* LiAuO₂ in I4₁22, No. 98: r2SCAN+rVV10 formation energy -1.03 eV/atom
* Ga2SeS in P-3m1: r2SCAN+D4 formation energy -0.72 eV/atom
* Ir₆P in P4/mmm, No. 123: DFT (PBE) formation energy -0.04 eV/atom
* BaScSb in I4/mmm, No. 139: DFT (PBE) formation energy -0.81 eV/atom
* tin(II) iodide in P3̄m1, No. 164: HSE06+D3 formation energy -0.52 eV/atom; vs lab value: SnI2 (C2/m): formation enthalpy = -143.5 kJ/mol (298 K)
* molybdenum dihydride in P6₃mc, No. 186: r2SCAN+rVV10 formation energy 0.04 eV/atom
* LaPrMg4 in P4/nmm: DFT (r2SCAN) formation energy -0.13 eV/atom
* Ca₂Zr₅N₈ in C2/m, No. 12: DFT (r2SCAN) formation energy -1.65 eV/atom
* Cu₂CdO₄ in I4₁/amd, No. 141: DFT (r2SCAN) formation energy -0.80 eV/atom
* Nb₂VSiN in Cmcm, No. 63: DFT (r2SCAN) formation energy -0.89 eV/atom
* lanthanum tantalate in Cmc2₁, No. 36: DFT (r2SCAN) formation energy -3.53 eV/atom
* Na₃TaI₂F₆ in P3̄, No. 147: r2SCAN+rVV10 formation energy -2.79 eV/atom